Compound; Functional; Remark; Result
Pt(111)/MgSiN2(010) (β-NaFeO2 structure); r2SCAN+rVV10; this method failed its lab check; "separation work 2.25 J m⁻²; work of adhesion Wad (at most 2γ_metal) 2.25 J m⁻²; equilibrium contact angle 86 °"
TiN(100) [Fm-3m]/MoP(10-11) [P-6m2]; r2SCAN+rVV10; -; "ideal work of separation (W_sep) 2.32 J m⁻²; shortest interatomic distance across the interface 2.25 Å; Φ(TiN) − Φ(MoP) -1.62 eV"
MgTe2(100) [Pa-3]/ZrO2(001) [P42/nmc]; r2SCAN+rVV10; -; "ideal work of separation (W_sep) 0.65 J m⁻²; shortest interatomic distance across the interface 2.05 Å; interface dipole potential 0.36 eV"
Pm-3n Mo3Si(100) on P63/mmc Tb(10-11); r2SCAN+rVV10; -; "ideal work of separation (W_sep) 3.40 J m⁻²; shortest interatomic distance across the interface 2.83 Å; Φ(Mo3Si) − Φ(Tb) 0.87 eV"
HfRu(100) [Pm-3m]/RuAl(110) [Pm-3m]; r2SCAN+rVV10; -; "ideal work of separation (W_sep) 4.50 J m⁻²; shortest interatomic distance across the interface 2.51 Å; Φ(HfRu) − Φ(RuAl) -0.49 eV"
R-3m CdCN2(01-12) on Pnma Ca2GeO4(100); r2SCAN+rVV10; -; "ideal work of separation (W_sep) 0.92 J m⁻²; shortest interatomic distance across the interface 2.45 Å; interface dipole potential 2.12 eV"
Cr(110)/MgTiO3(10−14) (ilmenite structure); r2SCAN+rVV10; this method failed a lab check: a work of adhesion's change between two substrates; "separation work 1.94 J m⁻²; work of adhesion Wad (at most 2γ_metal) 1.94 J m⁻²; equilibrium contact angle 112 °"
NbPd3(112) [I4/mmm]/TaSi2(0001) [P6422]; r2SCAN+rVV10; -; "ideal work of separation (W_sep) 4.38 J m⁻²; shortest interatomic distance across the interface 2.47 Å; Φ(NbPd3) − Φ(TaSi2) 0.67 eV"